Computed values

## ZrPt3Si4 in Pm, +3% biaxial strain in the (001) plane, other dimensions held
DFT (PBEsol) results
mean distance to the nearest neighbour: 2.493 Å
shortest distance from Pt to its first shell of neighbours: 2.419 Å
longest distance from Pt to its first shell of neighbours: 3.161 Å

## Sn₈CuAu in C222
optB88-vdW results
remark: doubtful
density of states within about 0.2 eV of the Fermi level: 0.513 states/eV per atom

## MgTe in F-43m
DFT (PBEsol) results
static permittivity: 7.9
expt.: MgTe (β, wurtzite, P63mc): static permittivity = 6.1

## Al₂CuAg in P6̄m2, (101̄0)-plane biaxial strain: +2%
r²SCAN+rVV10 results
volume: 15.1 Å³ per atom

## Sc₂YLaO₆ in P4/mmm
SevenNet-0 (machine-learned potential) results
lowest optical phonon at the zone centre (negative if imaginary): -212.5 cm⁻¹

## Ga5P4As in R3m, at 2 GPa
DFT (PBEsol) results
change in volume: -2.292 %

## Ti₃CN₂ in C2/m, C2/m atomic arrangement
PET-OMAD-S (machine-learned potential) results
bulk modulus: 272 GPa

## Sn₂Ti₂S₅Te₃ in Pm, (001)-plane biaxial strain: +1.2%
PBE+D3(BJ) results
density of states within about 0.4 eV of the Fermi level: 0.382 states/eV per atom
energy relative to the unstrained cell: 2.272 meV/atom
mean in-plane stress, positive in tension: 1.312 GPa